{"compound": "SrBi₂O₆", "space_group": "P3̄1m", "system": "(101̄0)-plane biaxial strain: +3%", "method": "LDA", "calculated lowest direct band-gap energy E_dir [eV]": 1.560}
{"compound": "ordered Mg₀.₅Zn₀.₅PbAs₂", "space_group": "I4̄", "method": "HISS", "calculated lowest direct band-gap energy E_dir [eV]": 0.439, "directionally averaged hole effective mass (harmonic mean) [m0]": 0.081}
{"compound": "Fe₂C", "space_group": "I4/mcm", "method": "PBEsol", "enthalpy of formation [eV/atom]": 0.22, "measured": "Fe2C (phase not stated): formation enthalpy = 4.93 kcal/mol (298 K)"}
{"compound": "Cu₂CdGeS₂Se₂", "space_group": "Fmm2", "system": "(001)-plane biaxial strain: -3.6%", "method": "CAM-B3LYP", "V/N [A^3/atom]": 21.3}
{"compound": "ordered YHf₀.₇₅Zr₀.₂₅Bi", "space_group": "C2/m", "method": "PBEsol", "compression modulus [GPa]": 82}
{"compound": "Ge2STe", "space_group": "Cm", "system": "+1.5% biaxial strain in the (100) plane, other dimensions held", "method": "PBEsol", "lowest optical phonon frequency at Γ (imaginary shown as negative) [cm^-1]": 41.98}
{"compound": "Be2Zn3S2Se3", "space_group": "R3m", "method": "PET-OMAD-S (machine-learned potential)", "enthalpy of formation [eV/atom]": -0.76}
{"compound": "ordered PbS₀.₂₅Se₀.₅Te₀.₂₅", "space_group": "R3m", "method": "HSE06", "remark": "doubtful", "directionally averaged hole effective mass (harmonic mean) [m0]": 0.135}
{"compound": "Mo₂Si₂C", "space_group": "P6₃/mmc", "method": "BEEF-vdW", "enthalpy of formation [eV/atom]": -0.05}
{"compound": "AlGaNP", "space_group": "P1", "system": "+1.5% uniaxial strain along [100]", "method": "r²SCAN", "lowest optical phonon frequency at Γ (imaginary shown as negative) [cm^-1]": 111.6}
{"compound": "ordered BeTe₀.₂₅S₀.₇₅", "space_group": "Pm", "method": "OFR2", "remark": "doubtful: it includes the strain energy of another functional's geometry", "enthalpy of formation [eV/atom]": -0.82}
{"compound": "Ca₂SbBr", "space_group": "P4/mmm", "method": "PBEsol", "compression modulus [GPa]": 36}